DFT results

DFT (PBE) run on Sb4GaVSe10 in Cm finished: average distance from the Se site to the atoms in its nearest-neighbour shell = 2.605 Å
rev-vdW-DF2 run on manganese phosphorus triselenide in C2/m, monoclinic finished: average distance from the Se site to the atoms in its nearest-neighbour shell = 2.226 Å